Simulation summary

Al$_2$Ag$_3$NiCu$_2$ [Pm]; r2SCAN+rVV10 (remark: doubtful: it includes the strain energy of another functional's geometry); enthalpy of mixing ΔH$_{mix}$ from the Pmm2 end members Cu$_3$Ag$_3$Al$_2$ and Ni$_3$Ag$_3$Al$_2$ -6.89 meV atom⁻¹
SrRuIr2Ga4 [R-3m], Na substituting for Sr, 1 in 4; r2SCAN; substitutional energy 1.60 eV
Mo$_5$V$_3$ [P4/mmm], W$_\text{V}$ (site 1 of 2), 1/12 substitution; HSE06; substitutional energy 0.25 eV
AlNiCa [Pbcm]; LDA; mean density of states in a window of roughly ±0.4 eV centred on E$_F$ 0.539 states/eV per atom
Pb$_5$SSe$_2$Te$_2$ [I4mm], (100) surface plane, film thickness 9.3 Å; HSE06; electron affinity 3.56 eV
Ti8N4O [P-4m2], Cl substituting for N (site 2 of 3), 1 in 8; rMS-RPBEl; mean density of states in a window of roughly ±0.4 eV centred on E$_F$ 0.613 states/eV per atom
Ru$_2$PuSi$_2$ [I4/mmm], In$_\text{Si}$, 1/10 substitution; LDA (remark: doubtful: it includes the strain energy of another functional's geometry); substitutional energy 2.55 eV
cubic perovskite MoBaO$_3$; LDA; mean density of states in a window of roughly ±0.4 eV centred on E$_F$ 0.403 states/eV per atom
Ruddlesden-Popper Ba2ZrO4 [I4/mmm], Ta substituting for Zr, 1 in 5; LDA (remark: doubtful); net μ$_{spin}$ per cell 0.000 Bohr magnetons; maximum local spin moment 0.000 Bohr magnetons
Mo$_2$NbTaC$_2$ [P3m1], neutral B$_\text{i}$, 24-atom simulation cell; PBEsol; mean density of states in a window of roughly ±0.4 eV centred on E$_F$ 0.408 states/eV per atom
Zr2TiMoC4 [C2/m], neutral C vacancy (next to 1 Mo, 2 Ti and 3 Zr), 32-atom cell; PBEsol; mean density of states in a window of roughly ±0.4 eV centred on E$_F$ 0.311 states/eV per atom
Sn7Si9 [Cm], neutral Si vacancy (site 4 of 9), 48-atom cell, Si-rich; SOGGA11 (remark: doubtful: it includes the strain energy of another functional's geometry); formation energy E$_f$ -0.95 eV
CuMn$_5$Ge$_2$ [Amm2]; SevenNet-0 (machine-learned potential) (remark: doubtful: it relaxed to a cell whose proportions differ from the given one's by over 8%); Voigt–Reuss–Hill shear modulus 30.48 GPa; Young's modulus E in the Hill approximation 81.64 GPa; largest normal-mode wavenumber at the simulation cell's Brillouin-zone center 260.6 cm⁻¹; enthalpy of mixing ΔH$_{mix}$ from the P63/mmc end members Mn$_3$Ge and Cu$_3$Ge 83.20 meV atom⁻¹; isotropic Poisson ratio (VRH) 0.339; polycrystalline longitudinal sound velocity 3.935 km s⁻¹
AgFeZr$_4$ [P4/mcc], (101) surface plane, film thickness 8.4 Å; TASK; mean density of states in a window of roughly ±0.2 eV centred on E$_F$ 0.889 states/eV per atom
SrZn3 [Pmmn], (100) surface, 8.6 Å film; HSE06; calculated bandgap 0.00 eV
NiBa$_2$F$_6$ [P$\bar{3}$m1]; r2SCAN; Voigt–Reuss–Hill shear modulus 37.50 GPa; Young's modulus E in the Hill approximation 97.49 GPa; elastic modulus C$_{11}$ 133.0 GPa; elastic modulus C$_{12}$ 53.47 GPa; elastic modulus C$_{13}$ 58.50 GPa; elastic modulus C$_{33}$ 123.8 GPa